We ran DFT-PBEsol on the band of the symmetric Si-C stretch of CH3 bonded to Si (one mode per cell) at the reacting site after the step SiMe3* → SiMe2* + Me* (earlier: SiMe3(NMe2) dissociates at its bond to NMe2) on bare Ir(111) (1.0 nm² cell) (remark: such values missed their lab check in r2SCAN+rVV10; the product may have lower forms) and found that its harmonic vibrational wavenumber ν̃ is 657 cm-1.
When the band of the bend of OH bonded to two Hf (mixed with the antisymmetric Hf-O stretch of O bonded to two Hf; the 4th highest in wavenumber of 4 such; one mode per cell) at the reacting site after the step O-H* + Hf(OMe)4 → O-Hf(OMe)3* + MeOH on hydroxylated m-HfO2(-111) with 2.3 terminal and 2.3 bridging OH groups per nm² (1.3 nm² cell) is calculated with r2SCAN+rVV10 (remark: such values missed their lab check in r2SCAN+rVV10; the product may have lower forms), the harmonic vibrational wavenumber ν̃ is 772 cm-1.
When the band of the C-H stretch of CH3 bonded to N (the lower in wavenumber of 2 such; one mode per cell) at the reacting site after the step Ge-H* + Hf(NEtMe)4 → Ge-NEtMe* + HfH(NEtMe)3 on Ge(100)-(2×1), with one H on each dimer atom (1.3 nm² cell) is calculated with rev-vdW-DF2 (remark: the product may have lower forms), the harmonic vibrational wavenumber ν̃ is 2844 cm-1.
We ran rev-vdW-DF2 on the band of the bend of OH bonded to Si (mixed with the motion of the slab's own bonds; the 3rd highest in wavenumber of 3 such; one mode per cell) at the reacting site before the step O-H* + Si(nPr)(OMe)3 → O-Si(nPr)(OMe)2* + MeOH on a-SiO2 (4.1 OH/nm²) (1.5 nm² cell) (remark: such values missed their lab check in r2SCAN+rVV10; one small patch, and a learned potential made the glass; less sure, as it couples to atoms that were held) and found that its harmonic vibrational wavenumber ν̃ is 817 cm-1.
When the band of the bend of OH bonded to two Al and Ti (mixed with the bend of OH bonded to two Al; the highest in wavenumber of 4 such; one mode per cell) at the reacting site after the step O-SiMe3* + TiCl4 → O-TiCl3* + SiMe3Cl (earlier: SiMe3(NMe2) binds at O-H and loses NMe2 as HNMe2) on (0001)-oriented α-Al2O3 with a hydroxylated surface (15.3 bridging OH sites/nm²) (1.4 nm² cell) is calculated with rev-vdW-DF2 (remark: such values missed their lab check in r2SCAN+rVV10; the product may have lower forms), the harmonic vibrational wavenumber ν̃ is 1130 cm-1.
When carbon incorporated on the arsenic sublattice next to an arsenic antisite on the gallium site in GaAs (charge 0, C3v symmetry, local vibrational mode: the highest of 2, 2-fold degenerate) is calculated with DFT-r2SCAN, the ω_harm is 525 cm-1, the ω_harm (64-site cell, 1 k-point) is 517 cm-1 and the harmonic frequency with ¹³C substituted for ¹²C at the defect C atom is 506 cm-1.
We ran rev-vdW-DF2 on the band of the bend of OH bonded to two Zn (mixed with the bend of OH bonded to Ga and In; the lower in wavenumber of 2 such; one mode per cell) at the reacting site before the step O-SiH2(NEt2)* + H2O → O-SiH2(OH)* + HNEt2 (earlier: SiH2(NEt2)2 binds at O-H and loses NEt2 as HNEt2) on amorphous InGaZnO4 with 6.9 OH per nm² (1.2 nm² cell) (remark: such values missed their lab check in r2SCAN+rVV10; one small patch, and a learned potential made the glass) and found that its harmonic vibrational wavenumber ν̃ is 719 cm-1.
When the band of the C-C stretch of CH3 bonded to C (mixed with the bend of CH bonded to two C and two Mo; C-C stretch of C bonded to three C and Mo; one mode per cell) at the reacting site after the step Pt(MeCp)Me3 → Pt(MeCp)Me2* + Me* on pristine Mo(110) (1.1 nm² cell) is calculated with r2SCAN+rVV10 (remark: such values missed their lab check in r2SCAN+rVV10; other bonds also changed, which the equation doesn't show; the product may have lower forms), the harmonic vibrational wavenumber ν̃ is 1310 cm-1 and the harmonic frequency with H replaced by D is 1273 cm-1.
We ran rev-vdW-DF2 on the band of the antisymmetric Hf-N stretch of N bonded to two C and Hf (mixed with the rock of CH3 bonded to N; symmetric N-C stretch of CH3 bonded to N; 2 modes per cell) at the reacting site after the step O-H* + Hf(NMe2)4 → O-Hf(NMe2)3* + HNMe2 on β-Si3N4(0001) functionalized with OH at 6.0/nm² and NH at 6.0/nm² (1.5 nm² cell) (remark: such values missed their lab check in r2SCAN+rVV10; the product may have lower forms) and found that its harmonic freq. (intensity-weighted avg.) is 529 cm-1.
When the band of the Zn-O stretch of OH2 bonded to Zn (mixed with the antisymmetric Zn-O stretch of OH bonded to three Zn; 4 modes per cell) on hydroxylated wurtzite ZnO(10-10), with 3.0 terminal OH, 3.0 bridging OH and 3.0 H2O per nm² (1.3 nm² cell) is calculated with rev-vdW-DF2 (remark: such values missed their lab check in r2SCAN+rVV10), the harmonic freq. (intensity-weighted avg.) is 374 cm-1.
We ran r2SCAN+rVV10 on the band of the Ga-N stretch of NH bonded to Ga and Hf (mixed with the Ga-N stretch of NH2 bonded to Ga and Hf; one mode per cell) at the reacting site after the step N-H* + HfCl4 → N-HfCl3* + HCl on (NH2 + H)/GaN(10-10) at full coverage (one NH2 atop each surface Ga, one H atop each surface N) (1.0 nm² cell) (remark: the product may have lower forms) and found that its harmonic vibrational wavenumber ν̃ is 506 cm-1 and its harmonic frequency with H replaced by D is 479 cm-1.
We ran DFT-PBEsol on the band of the bend of SiH bonded to two Cl and Si (the higher in wavenumber of 2 such; one mode per cell) at the reacting site after the step SiHCl3(g) → SiHCl2* + Cl* (at the two atoms of one dimer (bare Si and bare Si)) on (2×1) Si(001) with Cl termination everywhere else (2.4 nm² cell) (remark: the product may have lower forms) and found that its harmonic vibrational wavenumber ν̃ is 736 cm-1.
We ran PBEsol at r2SCAN's lattice on titanium incorporated on the aluminum sublattice next to silicon incorporated on the aluminum sublattice in AlN (charge -1, C1 symmetry, local vibrational mode: the only one, mainly a stretch of N-Si) and found that its ω_harm is 937 cm-1.
We ran DFT-r2SCAN on a silicon antisite on the carbon site next to chlorine incorporated on the carbon sublattice in 4H-SiC (4H polytype, charge +2, Cs symmetry, local vibrational mode: the 2nd highest of 2, in a phonon gap) (remark: its lab check passed, but had no case like this) and found that its ω_harm is 687 cm-1 and its harmonic frequency with the defect's ²⁸Si replaced by ³⁰Si is 676 cm-1.
When Ga on Zr's site next to N on O's site in monoclinic ZrO2 (P21/c) (charge +3, at a 3-fold site of O, C1 symmetry, local vibrational mode: the 2nd highest of 2, mainly a stretch of O-N) is calculated with DFT-r2SCAN (remark: its lab check passed, but had no case like this), the ω_harm is 992 cm-1, the ν̃_harm (¹⁴N → ¹⁵N at the defect's N) is 971 cm-1 and the harmonic vibrational frequency with ¹⁸O substituted for ¹⁶O at an O site 1.36 Å from the defect N atom is 975 cm-1.
We ran DFT-r2SCAN on nitrogen incorporated on the oxygen sublattice next to fluorine incorporated on the oxygen sublattice in hexagonal La2O3 (P-3m1, No. 164) (charge 0, at a 6-fold site of O and a 4-fold site of O, Cs symmetry, local vibrational mode: the only one) (remark: its lab check passed, but had no case like this; may lie within the host's longitudinal optical band) and found that its ω_harm is 570 cm-1 and its ν̃_harm (¹⁴N → ¹⁵N at the defect's N) is 560 cm-1.
When C on As's site next to interstitial H in CuAu-I ordered InGaAs2 (P-4m2) (In and Ga in alternate (001) planes (the real alloy is mostly random), charge 0, Cs symmetry, local vibrational mode: the 3rd highest of 6, a bend or wag of H across its bond to C) is calculated with DFT-r2SCAN (remark: the structure may be metastable in r2SCAN), the ω_harm is 740 cm-1, the ω_harm (64-site cell, 1 k-point) is 754 cm-1 and the harmonic frequency with ¹³C substituted for ¹²C at the defect C atom is 736 cm-1.
We ran HSE06 at r2SCAN's lattice on hydrogen in an interstitial position next to gallium incorporated on the magnesium sublattice in MgO (charge -2, C3v symmetry, local vibrational mode: the highest of 2) and found that its ω_harm (78-site cell, 1 k-point) is 1734 cm-1.
When the band of the Ti-O stretch of OH bonded to Ti (mixed with the bend of OH bonded to Ti; torsion of OH bonded to Ti; the higher in wavenumber of 2 such; 4 modes per cell) on hydroxylated anatase TiO2(001) surface (4.7 terminal OH/nm²) (1.3 nm² cell) is calculated with DFT-PBEsol (remark: such values missed their lab check in r2SCAN+rVV10; the real surface's full reconstruction is left out), the harmonic freq. (intensity-weighted avg.) is 847 cm-1.
When the band of the antisymmetric N-C stretch of CH3 bonded to N (one mode per cell) at the reacting site after the step SiMe3(NMe2) → SiMe3* + NMe2* on pristine Al(111) (1.1 nm² cell) is calculated with DFT-PBEsol (remark: such values missed their lab check in r2SCAN+rVV10; the product may have lower forms), the harmonic vibrational wavenumber ν̃ is 1172 cm-1.
When the band of the bend of CH bonded to two C and Ru (mixed with the C-C stretch of CH bonded to two C and Ru; the highest in wavenumber of 7 such; 2 modes per cell) at the reacting site after the step RuCp2 → Ru(C5H5)* + C5H5* on pristine Ru(0001) (1.0 nm² cell) is calculated with r2SCAN+rVV10 (remark: such values missed their lab check in r2SCAN+rVV10; the product may have lower forms), the harmonic freq. (intensity-weighted avg.) is 1441 cm-1 and the harmonic frequency with H replaced by D is 1323 cm-1.